First-principles data

We ran DFT (PBEsol) on rhombohedral LaLuO3 in R-3 and found that its wavenumber of the lowest-lying optical phonon at the Brillouin zone centre (negative if imaginary) is 110.4 1/cm, its average electronic part of the relative permittivity is 4.539, its long-wavelength index of refraction (isotropic average) is 2.130 and its Δn (n_e − n_o) is -0.043.